First-principles data

Compound & Case & Method & Remark & r$_{rms}$ of the extra electron's orbital in the relaxed anion [angstrom] \\
\hline
gaseous AlMeEt & name: ethyl(methyl)aluminium & ωB97M-V//ωB97X-D3(BJ) & - & 2.2 \\
gaseous InMe2(NHtBu) & name: (tert-butylamido)dimethylindium & ωB97M-V//ωB97X-D3(BJ) & - & 2.4 \\
gaseous GaEtCl & name: chloro(ethyl)gallium & ωB97M-V//ωB97X-D3(BJ) & - & 2.1 \\
gaseous AlMe2Cl & name: chlorodimethylaluminium (DMAC) & ωB97M-V//ωB97X-D3(BJ) & - & 2.3 \\
gaseous Mo(CO)4(NMe3) & name: tetracarbonyl(trimethylamine)molybdenum & ωB97M-V//ωB97X-D3(BJ) & - & 2.2 \\
gaseous SnH3(tBu) & name: (tert-butyl)trihydridotin & ωB97M-V//ωB97X-D3(BJ) & the ion is at best metastable & 2.4 \\
gaseous W(CO)3(NH3) & name: amminetricarbonyltungsten & ωB97M-V//ωB97X-D3(BJ) & - & 2.6 \\
gaseous SiCl3(Me-amd) & name: trichloro(N,N'-dimethylacetamidinato)silane & ωB97M-V//ωB97X-D3(BJ) & - & 1.9 \\
gaseous RhCl(PF3)2 & name: chlorobis(trifluorophosphine)rhodium & ωB97M-V//ωB97X-D3(BJ) & - & 1.9 \\
gaseous MoH(CO)3 & name: tricarbonylhydridomolybdenum & ωB97M-V//ωB97X-D3(BJ) & - & 2.1 \\
gaseous HfF4(NCMe) & name: (acetonitrile)tetrafluorohafnium & ωB97M-V//ωB97X-D3(BJ) & - & 1.8 \\
gaseous SiF2BrI & name: bromodifluoroiodosilane & ωB97M-V//ωB97X-D3(BJ) & - & 2.4 \\